Simulation summary

compound & system & theory & remark & result \\
\hline
a Ge dangling bond (backed by two Ge and one Si) near the interface of SiO2 on relaxed Si0.25Ge0.75(001) & 0.5 Å into the Si0.25Ge0.75 from interface 2, total charge 0, reaction: Ge• + NH3 → Ge-NH2 + H & LC-ωPBE & one path at one site in one model; the bonds that change differ from those named; the released atom ends up bonded, not free; an end point may not be fully relaxed; the reactants have a lower arrangement; not checked against measurements & forward activation energy 0.81 eV; reaction energy 0.07 eV \\
dangling bond on Si bonded to two C and one O, near the interface between SiO2 and the underlying 3C-SiC(001) & 0.8 Å into the 3C-SiC from interface 1, total charge +1, reaction: Si-H + H on an anion → bare Si + H2 & r²SCAN & one path at one site in one model; a higher saddle may be missing; the same calculation in HSE06 missed its lab check & forward activation energy 1.14 eV; reverse activation energy 1.08 eV \\
SiO2 on strained Si0.75Ge0.25(001), lattice-matched in-plane to Si & Si dangling bond (backed by two Si and one Ge, a centre of the Pb family) near the interface, 0.9 Å into the Si0.75Ge0.25 from interface 1, total charge 0, reaction: Si-F + H2O → Si-OH + HF & r²SCAN & one path at one site in one model; the reactants have a lower arrangement; not checked against measurements & forward activation energy 0.89 eV; reaction energy -0.05 eV \\
V_O near the a-HfO2/a-SiO2 interface, model 2 & 0.3 Å into the amorphous HfO2 from interface 1, total charge 0, reaction: the O vacancy + H2 → 2 H on its cations & RPBE & one path at one site in one model; the H2 is bound to the site; may include a change elsewhere in the stack; the start was held apart, and is no minimum; a doubtful saddle; no saddle lies above both ends; not checked against measurements & forward activation energy 0.00 eV \\
vacant O site near the boundary between HfO2/SiO2 and a Si0.5Ge0.5(001) layer constrained to the in-plane Si lattice constant & 1.1 Å into the amorphous SiO2 from interface 1, the upper (001) face of Si0.5Ge0.5 against SiO2, total charge 0, reaction: Si-Si + H2O → Si-OH + H-Si & r²SCAN & one path at one site in one model; may include a change elsewhere in the stack; not checked against measurements & forward activation energy 0.50 eV; reverse activation energy 2.70 eV; reaction energy -2.20 eV \\
near-interface Ga dangling bond with three N back-bonds at SiO2 on both polar faces of Al0.25Ga0.75N & 0.6 Å into the Al0.25Ga0.75N from interface 1, the metal face, (0001), of Al0.25Ga0.75N against SiO2, total charge 0, reaction: among the atoms of Ga• + HCl, a step that breaks Ga-Cl, Ga-H, Ga-O and Cl-H and forms Al-Cl and O-H & LC-ωPBE & one path at one site in one model; a more direct path may be much lower; not checked against measurements & forward activation energy 0.07 eV; reverse activation energy 0.96 eV \\
dangling bond on a Si atom back-bonded to two Si atoms and one O atom near the HfO2/SiO2/Si(001) interface (model 2) & 0.5 Å into the Si from interface 1, the upper (001) face of Si against SiO2, total charge -1, reaction: Si-H + H in a bond of the channel → bare Si + H2 & HISS & one path at one site in one model; the bonds that change differ from those named; an end point may not be fully relaxed; the reactants have a lower arrangement; the same calculation in HSE06 missed its lab check & forward activation energy 1.42 eV \\
O dangling bond (backed by one Al and one H) near the interface of amorphous Al2O3 on monolayer WSe2 & 0.9 Å into the amorphous Al2O3 from interface 2, total charge 0, reaction: O-H + H′2 → O-H′ + HH′ & r²SCAN+rVV10 & one path at one site in one model; an end point may not be fully relaxed; not checked against measurements & forward activation energy 1.57 eV; reverse activation energy 1.57 eV; reaction energy 0.00 eV \\
a Si dangling bond (backed by two O and one Si) near the interface of SiO2 on Si(111) & 1.4 Å into the amorphous SiO2 from interface 1, total charge 0, reaction: Si-H → H in one of that atom's back bonds & HSE06 & one path at one site in one model; the bonds that change differ from those named; this method missed its lab check & forward activation energy 2.73 eV; reverse activation energy 0.74 eV; reaction energy 1.99 eV \\
near-interface Si dangling bond with three Si back-bonds at HfO2/Si(001) & 0.6 Å into the Si from interface 1, the upper (001) face of Si against HfO2, total charge 0, reaction: Si-H + H′2 → Si-H′ + HH′ & RPBE & one path at one site in one model; an end point may not be fully relaxed; more than one step, with one saddle converged; the same calculation in HSE06 missed its lab check & forward activation energy 2.05 eV; reverse activation energy 2.01 eV \\
V_N near the Al2SiO5/GaN(0001) interface & 4.1 Å into the GaN from interface 1, the Ga face, (0001), of GaN against Al2SiO5, total charge +2, reaction: H in the N vacancy → the vacancy + H on a nearby anion & HISS & one path at one site in one model; not checked against measurements & forward activation energy 2.53 eV; reverse activation energy 1.62 eV; reaction energy 0.91 eV \\
an As dangling bond (backed by one Al, one Ga and one In) near the interface of Al2O3 on As-terminated In0.5Ga0.5As(001) & 1.1 Å into the In0.5Ga0.5As from interface 1, the upper As-terminated (001) face of In0.5Ga0.5As against Al2O3, total charge 0, reaction: among the atoms of As• + NH3, a step that breaks As-As and N-H and forms As-H and As-N & HSE06 & one path at one site in one model; a more direct path may be much lower; an end point may not be fully relaxed; not checked against measurements & forward activation energy 1.24 eV; reverse activation energy 0.51 eV \\